Formula, Space group, Case, Theory, Remark, Result
NbOBrI, -, ultrathin sheet, DFT-PBE, doubtful, mean distance to the closest neighbouring atom 2.283 Å
trigonal Zn2CdS2Se, P3m1, "ε_biax = +2.4% in the (0001) plane, all other strains zero", DFT-PBEsol, -, mean distance to the closest neighbouring atom 2.420 Å; shortest center-to-vertex distance in the S coordination polyhedron 2.342 Å; longest S–neighbour distance in the first coordination sphere 2.532 Å